As measured, unstrained Ge3Ta5 (α, I4/mcm) has a band gap of 0 eV (metallic, no gap). DFT (PBEsol) gives tetragonal Ge3Ta5 in #140 (+1.5% biaxial strain parallel to (001), zero out-of-plane strain) a calculated band-gap energy of 0.00 eV.
PET-OMAD-S (machine-learned potential) gives tetragonal Ge3Sn in #115 a volume per atom of 25.6 Å³/atom.